Calculations on Cs2Mn3PuF12 (space group C2/m) with r2SCAN+U yield an electric field gradient V_zz at Cs of -1.16 ×10²¹ V/m², an asymmetry parameter of the electric field gradient at Cs of 0.58, a modulus of the cesium nuclear quadrupole coupling e²Qq/h of 0.096 MHz and a highest Cs NQR frequency of 0.020 MHz.
Calculations on Ca3HfTa3N8 (space group R-3m) with DFT-r2SCAN yield a plasma frequency of 3.15 eV, an rms electron group velocity at E_F of 5.74 ×10⁵ m/s, an interconnect figure of merit ρλ of 28.5 ×10⁻¹⁶ Ω m², a smallest intraband plasma frequency of 2.89 eV, a Drude plasma energy (maximum over directions) of 3.27 eV and a product of bulk resistivity and mean free path (ρ_0λ) along the optimal axis of 26.9 ×10⁻¹⁶ Ω m².